| Crystal | Space group | System | Functional | Result |
|---|---|---|---|---|
| chalcostibite CuSbS2 | Pnma | +2.4% uniaxial strain along [100] | DFT (PBEsol) | total energy per atom referenced to zero strain 3.405 meV atom⁻¹; uniaxial stress (tension positive) 2.276 GPa |
| AlKO4Si | I-4 | (110) in-plane biaxial strain of +1.2% | MACE-MPA-0 (machine-learned potential) | total energy per atom referenced to zero strain 1.463 meV atom⁻¹; mean in-plane stress σ∥ (positive = tensile) 1.210 GPa |
| potassium hexafluoroarsenate(V) (KAsF6) | R-3 | uniaxial strain ∥ [0001]: +3%, transverse dimensions constant | PET-OMat-S (machine-learned potential) | total energy per atom referenced to zero strain 1.200 meV atom⁻¹; uniaxial stress (tension positive) 0.765 GPa |
| ordered Si0.5Sn0.5 | P-6m2 | (0001) in-plane biaxial strain of -0.8% | DFT-LDA | total energy per atom referenced to zero strain 1.857 meV atom⁻¹; mean in-plane stress σ∥ (positive = tensile) -1.298 GPa |
| CdHOBr | P63mc | +3% biaxial strain in the (0001) plane | DFT (PBEsol) | total energy per atom referenced to zero strain 8.129 meV atom⁻¹; mean in-plane stress σ∥ (positive = tensile) 2.617 GPa |
| O2Sc2Se | P-3m1 | -1% uniaxial strain parallel to [0001] | MS-PBEl | total energy per atom referenced to zero strain 0.975 meV atom⁻¹; uniaxial stress (tension positive) -1.892 GPa |
| Ca2Ta2O7 | Fd-3m | -4.5% uniaxial strain along [111], other dimensions held | PET-OMat-S (machine-learned potential) | total energy per atom referenced to zero strain 25.70 meV atom⁻¹; uniaxial stress (tension positive) -14.20 GPa |
| GeKMg3P4Rb | P2 | +1.2% uniaxial strain parallel to [001] | r2SCAN meta-GGA | total energy per atom referenced to zero strain 0.310 meV atom⁻¹; uniaxial stress (tension positive) 0.320 GPa |
| sphalerite (zinc(II) sulfide) | - | +2% uniaxial strain parallel to [110] | WC | total energy per atom referenced to zero strain 2.192 meV atom⁻¹; uniaxial stress (tension positive) 1.692 GPa |
| trilithium nitride (Li3N) | Pm-3m | +1% uniaxial strain parallel to [001] | WC | total energy per atom referenced to zero strain 0.489 meV atom⁻¹; uniaxial stress (tension positive) 1.044 GPa |
| AgNiY2 | Amm2 | +2.25% shear, axes [001] and [100] | MACE-MPA-0 (machine-learned potential) | total energy per atom referenced to zero strain 1.164 meV atom⁻¹; shear stress component 0.732 GPa |
| AlGa2PAs2 | I-4m2 | +2% uniaxial strain along [100] | DFT-LDA | total energy per atom referenced to zero strain 3.227 meV atom⁻¹; uniaxial stress (tension positive) 2.393 GPa |
| hexagonal-diamond germanium | P6_3/mmc | under biaxial strain of +2.4% in the (11-20) plane, other dimensions fixed | Tersoff (force field) | total energy per atom referenced to zero strain 14.72 meV atom⁻¹; mean in-plane stress σ∥ (positive = tensile) 4.109 GPa |
| ordered SnS1.5Te0.5 | P-3m1 | (0001) in-plane biaxial strain of +0.5% | r2SCAN+rVV10+SOC | total energy per atom referenced to zero strain 0.521 meV atom⁻¹; mean in-plane stress σ∥ (positive = tensile) 0.650 GPa |
| AlH6NaSr | F-43m | +3% shear, axes [001] and [110] | r2SCAN meta-GGA | total energy per atom referenced to zero strain 0.833 meV atom⁻¹; shear stress component 0.792 GPa |
| Ag3FO4S | P-43m | -1% uniaxial strain parallel to [110] | DFT-LDA | total energy per atom referenced to zero strain 0.063 meV atom⁻¹; uniaxial stress (tension positive) -0.134 GPa |
| Cs2La2SSe3 | P3m1 | +0.75% biaxial strain in the (0001) plane | DFT (PBEsol) | total energy per atom referenced to zero strain 0.819 meV atom⁻¹; mean in-plane stress σ∥ (positive = tensile) 0.513 GPa |
| silver aluminum oxide (AgAlO2) | Pna2_1 | (001) in-plane biaxial strain of -3.6% | r2SCAN meta-GGA | total energy per atom referenced to zero strain 16.84 meV atom⁻¹; mean in-plane stress σ∥ (positive = tensile) -6.263 GPa |
| ordered In0.25Ga0.25Al0.5N | Amm2 | (001) in-plane biaxial strain of -1.5% | MACE-MPA-0 (machine-learned potential) | total energy per atom referenced to zero strain 3.845 meV atom⁻¹; mean in-plane stress σ∥ (positive = tensile) -3.421 GPa |
| In3Al2N2P3 | R3m | +2.4% uniaxial strain along [1-100] | HSE06 hybrid DFT | total energy per atom referenced to zero strain 4.292 meV atom⁻¹; uniaxial stress (tension positive) 3.050 GPa |
| beryllium sulphide (BeS) | P4_2/mnm | (001) in-plane biaxial strain of +4.5% | DFT (PBEsol) | total energy per atom referenced to zero strain 29.58 meV atom⁻¹; mean in-plane stress σ∥ (positive = tensile) 7.030 GPa |
| wurtzite beryllium telluride | - | (11-20) in-plane biaxial strain of +1.5% | r2SCAN meta-GGA | total energy per atom referenced to zero strain 4.298 meV atom⁻¹; mean in-plane stress σ∥ (positive = tensile) 2.002 GPa |
| Ag3Al2GaLi3Sc3 | Imm2 | (001) in-plane biaxial strain of -0.5% | PET-MAD-S 1.6 (machine-learned potential) | total energy per atom referenced to zero strain 0.208 meV atom⁻¹; mean in-plane stress σ∥ (positive = tensile) -0.402 GPa |
| Ge2Si | Imm2 | -3% uniaxial strain parallel to [001] | Tersoff (force field) | total energy per atom referenced to zero strain 6.755 meV atom⁻¹; uniaxial stress (tension positive) -3.256 GPa |